Ru2MnSn [Fm-3m] by DFT-r2SCAN => mass density 10.44 g/cm³, E_hull (compound itself excluded from the hull) -96 meV atom⁻¹, cohesive energy (E_coh) 4.99 eV/atom, electronic density of states at the Fermi level N(E_F) 0.61 per eV per atom
ullmannite-type PdSbSe by DFT-r2SCAN => mass density 7.82 g/cm³, E_hull (compound itself excluded from the hull) -71 meV atom⁻¹, cohesive energy (E_coh) 3.49 eV/atom, electronic density of states at the Fermi level N(E_F) 0.42 per eV per atom; vs measured: density = 8.09 g/cm³ (milotaite, calculated from X-ray cell)
Ba5(BO3)3Br [Pnma] by r²SCAN+rVV10 => mass density 5.21 g/cm³, E_hull (compound itself excluded from the hull) 25 meV atom⁻¹, cohesive energy (E_coh) 6.20 eV/atom
Ba3DyRu2O9 [P63/mmc] by DFT-r2SCAN => mass density 6.98 g/cm³, E_hull (compound itself excluded from the hull) -4 meV atom⁻¹